Calculated properties

Substitutional Cu on the Zn site (CuZn) in intermetallic SrLa3Zn2 (P4/mmm, no. 123) (1 in 8) was studied in HSE06, where its spin polarization around the Fermi energy equals 5.34 % and its largest on-site spin moment equals 0.258 μ_B.
The (100) surface of PtPd4Cu4 (I4/mmm) (8.0 Å film) was studied in r2SCAN+SOC (remark: doubtful: it includes the strain energy of another functional's geometry), where its specific surface energy equals 1.73 J m-2.
Within PBEsol, the (100) surface of Hf4Se (I-42d) (4.1 Å film) is found to have a specific surface energy of 1.85 J m-2.
The (100) surface of Mg3Hf2TaN6 (C2/m) (6.6 Å film) was studied in PBEsol, where its electronic density of states near the Fermi level (within about 0.2 eV) equals 0.219 states/eV per atom.
Within HSE06, the (11-20) surface plane of BaZnSi (barium zinc silicide) (P6_3/mmc, no. 194) (6.4 Å film) (remark: doubtful) is found to have an electron affinity of 3.08 eV.
Within HSEsol, substitutional Na on the Zr site (NaZr) in intermetallic ZrTiSn (P4/nmm, no. 129) (1 in 8) is found to have an electronic density of states near the Fermi level (within about 0.4 eV) of 0.666 states/eV per atom.
The (100) surface plane of Cs2NiBr5 (cesium nickel bromide) (I4mm, no. 107) (7.5 Å film) was studied in vdW-DF-C09, where its net magnetic moment μ equals 0.12 Bohr magnetons per atom.
The (11-20) surface of Co4Pd (R-3m) (5.1 Å film) was studied in HSEsol (remark: doubtful: it includes the strain energy of another functional's geometry), where its specific surface energy equals 1.94 J m-2.